RhPtNiAl3 intermetallic (P4mm, tetragonal), neutral N interstitial defect (N_i), 24-atom supercell, referenced to the pure elements; HSE (remark: doubtful: it includes the strain energy of another functional's geometry); E_f 1.20 eV